DFT results

HSE06 ΔSCF predicts that a Si atom (bonded to 1 H at 1.58 Å, 1 O at 1.64 Å and 2 Si at 2.32 to 2.37 Å; bonded to the added H; 0.7 Å into the Si from the interface) at interstitial H (charge +1; 1.2 Å into the Si from the interface) in a stack of SiO2-on-silicon system with (110) substrate orientation (remark: atoms' shifts narrowly missed their lab check; one small model of the interface; includes a wider rearrangement of the stack; the frozen core made Si's shifts 12% too large in test molecules) has a core-level Si 2p binding-energy shift (relative to the same atom without the defect) of 1.32 eV.